crystal & space group & theory & remark & energy of mixing from Pt and Au in the Fm-3m structure [meV/atom] \\
\hline
Pt3Au & Pm-3m & PBEsol & doubtful & 60.63 \\